DFT results

When SrCaBi2O6 (space group R3) is calculated with r2SCAN+D3(BJ)-ATM, the one-third of the trace of the high-frequency dielectric tensor is 4.582, the long-wavelength refractive index n∞ averaged over polarisation directions is 2.141 and the Δn (ne − no) is 0.021.